DFT results

| Formula | Space group | Case | Theory | Result | experiment |
|---|---|---|---|---|---|
| NaCl-type LiBr | - | manganese dopant on a lithium site, with 12.5% manganese | GGA-PBE | lattice constant a 5.534 Å; mean distance from the doped site to its 6 nearest neighbours 2.774 Å; change in volume per atom 1.168 % | - |
| NiSi2 | Fm-3m | - | GGA-PBE | lattice constant a 5.444 Å; density 4.729 g/cm³; mean distance to the nearest neighbour 2.357 Å; shortest distance between two atoms 2.357 Å | a = 5.395 Å (fluorite), density = 4.84 g/cm³ (C1 (CaF2 type)) |
| AlGaO3 | #155 | mercury dopant on an aluminum site, 1/8 substitution | GGA-PBEsol | lattice constant a 4.952 Å; lattice constant c 13.36 Å; mean distance from the doped site to its 6 nearest neighbours 2.219 Å; change in volume per atom 3.551 % | - |
| RhCu2Mo | #187 | manganese dopant on a molybdenum site, with 25% manganese | LDA | lattice constant a 2.592 Å; lattice constant c 8.593 Å; mean distance from the doped site to its 12 nearest neighbours 2.601 Å; change in volume per atom -2.683 % | - |
| VNbO5 | #8 | - | GGA-PBE | lattice constant a 12.35 Å; lattice constant b 3.727 Å; lattice constant c 4.123 Å; density 3.917 g/cm³; mean distance to the nearest neighbour 1.771 Å; β of the conventional cell 90.61 ° | - |
| SnSiO4 | #113 | - | r²SCAN | lattice constant a 4.466 Å; lattice constant c 5.924 Å | - |
| Zr2Ti3N5 | R-3m | - | GGA-PBEsol | lattice constant a 3.077 Å; lattice constant c 37.68 Å | - |
| IrTi3Hf4Si8 | #6 | - | r²SCAN | lattice constant a 6.562 Å; lattice constant b 3.757 Å; lattice constant c 10.17 Å | - |
| MoO3 | #52 | - | GGA-PBEsol | lattice constant a 5.570 Å; lattice constant b 7.223 Å; lattice constant c 5.463 Å | - |
| GeSiO4 | #18 | bismuth dopant on a germanium site, 1/4 substitution | GGA-PBE | lattice constant a 4.344 Å; lattice constant b 4.809 Å; lattice constant c 5.380 Å; mean distance from the doped site to its 6 nearest neighbours 2.163 Å; change in volume per atom 7.762 % | - |
| RuTiO4 | #65 | nitrogen dopant on an oxygen site (next to 2 Ru and 1 Ti), with 12.5% nitrogen | GGA-PBE | lattice constant a 6.557 Å; lattice constant b 6.830 Å; lattice constant c 2.986 Å; mean distance from the doped site to its 3 nearest neighbours 1.949 Å; change in volume per atom 3.310 % | - |
| Al2PAs | #156 | - | GGA-PBEsol | lattice constant a 3.933 Å; lattice constant c 6.463 Å; density 3.065 g/cm³; mean distance to the nearest neighbour 2.395 Å; shortest distance between two atoms 2.378 Å | - |
| Zn2GeSiN4 | #7 | - | GGA-PBE | lattice constant a 5.165 Å; lattice constant b 6.411 Å; lattice constant c 5.397 Å; density 5.342 g/cm³; mean distance to the nearest neighbour 1.864 Å; β of the conventional cell 90.01 ° | - |
| anti-NiAs-type RhB | - | - | GGA-PBEsol | lattice constant a 3.369 Å; lattice constant c 4.085 Å; density 9.406 g/cm³; mean distance to the nearest neighbour 2.120 Å; shortest distance between two atoms 2.043 Å | a = 3.309, c = 4.224 Å (hexagonal) |
| InPt4La | #119 | ε_biaxial = +1%, strain plane (001) | GGA-PBEsol | lattice constant a 5.453 Å; lattice constant c 7.545 Å | - |
| CrSi2-type TaGe2 | - | - | GGA-PBEsol | lattice constant a 4.943 Å; lattice constant c 6.739 Å; density 11.39 g/cm³; mean distance to the nearest neighbour 2.655 Å; shortest distance between two atoms 2.649 Å | a = 4.95, c = 6.74 Å (hexagonal), density = 11.392 g/cm³ (CrSi2 type, X-ray density) |